C12H14N2O8S2 [P21/c] / r2SCAN+rVV10 shifted to the HSE06 gap / zero-frequency electronic refractive index: 1.69 / high-frequency dielectric constant: 2.86 / n(589 nm): 1.72 / Δn (long-wavelength limit): 0.199 / birefringence at 589 nm: 0.218 / Abbe number: 36
La2RhZn7 [P-4m2] / r2SCAN meta-GGA / imaginary part of the interband dielectric function at 0.5 eV: 98 / imaginary part of the interband dielectric function at 0.75 eV: 60 / imaginary part of the interband dielectric function at 1 eV: 40 / imaginary part of the interband dielectric function at 1.25 eV: 33 / imaginary part of the interband dielectric function at 1.5 eV: 21 / imaginary part of the interband dielectric function at 2 eV: 14
C2H14B2N2 [P21/c] / r2SCAN+rVV10 / hull distance: 149 meV/atom / cohesive energy: 3.78 eV atom⁻¹ / ρ: 0.93 g cm⁻³
EuCr(PO4)2 [C2/c] / r2SCAN+U / E_f: -2.77 eV atom⁻¹
CdRa2O2Cl2 [C2/m] / r2SCAN+rVV10 / hole effective mass along b: 3.4 m₀ / effective hole mass along a direction tilted 13° from the normal to the b–c plane: 3.8 m₀ / effective hole mass along a direction tilted 13° from the c axis: 11 m₀
Cu2SiO3 [Cmc21] / r2SCAN meta-GGA / electron DOS mass mde: 0.81 m₀ / effective density of states at the conduction band edge at 300 K: 1.8e+19 cm^-3 / energy distance from the lowest conduction band to the next: 1.73 eV / hole effective mass: 2.1 m₀ / hole DOS mass mdh: 2.9 m₀ / NV (300 K): 1.2e+20 cm^-3
SrCu5Si2 [Immm] / r2SCAN meta-GGA / imaginary part of the interband dielectric function at 3 eV: 7.6 / imaginary part of the interband dielectric function at 5 eV: 6.6
Al5Pt2Ba [Immm] / r2SCAN meta-GGA / resistivity–mean free path product along the worst axis: 26.3 ×10⁻¹⁶ Ω m²
BiAlTi6 [Amm2] / r2SCAN meta-GGA / magnitude of e²qQ/h at the Bi site: 99.8 MHz / position of the highest-frequency peak in the bismuth NQR spectrum: 16.4 MHz
CoAuGe2 [R-3m] / r2SCAN meta-GGA / volume-normalised absorption cross-section of a small spherical particle in water over 400–700 nm: 11 μm²/μm³ / volume-normalised absorption cross-section of a small spherical particle in water over 700–1350 nm: 4.8 μm²/μm³
Zn2MgBa [Pnma] / r2SCAN meta-GGA / plasma frequency ωp: 2.89 eV / vF,rms: 4.22 ×10⁵ m/s / bulk resistivity × electron mean free path: 26.4 ×10⁻¹⁶ Ω m² / minimum unscreened plasma frequency: 2.52 eV / largest principal value of ωp: 3.31 eV / electrical resistivity times electron mean free path (ρ·λ) for transport along the best axis: 20.4 ×10⁻¹⁶ Ω m²
MnGeS3O12 [R3c] / r2SCAN+U / S 3p orbital occupancy per atom: 1.2 / occupied S 3p band center relative to the valence band maximum: -7.22 eV / O 2p orbital occupancy per atom: 4.8 / occupied O 2p band center relative to the valence band maximum: -3.95 eV
Mg2Ir5InSi2 [P4/mbm] / r2SCAN meta-GGA / color coordinate L*: 80 / color coordinate a*: -2 / yellowness (b*): 7 / chroma (C*ab): 7
GaRhNi2 [P4/mmm] / r2SCAN meta-GGA / imaginary part of the interband dielectric function at 3 eV: 13 / imaginary part of the interband dielectric function at 5 eV: 9.0
SnPtMg4 [C2/c] / r2SCAN meta-GGA / ε1 at 633 nm: -9.4 / imaginary part of the relative permittivity at 633 nm: 25
GaIn2Ir2 [Immm] / r2SCAN meta-GGA / rigidity modulus: 63.1 GPa / modulus of elasticity in tension: 167 GPa / Poisson's ratio: 0.32 / ρ: 12.7 g cm⁻³ / inverse volume compressibility: 154 GPa / universal anisotropy index (5G_V/GR + KV/KR − 6): 0.55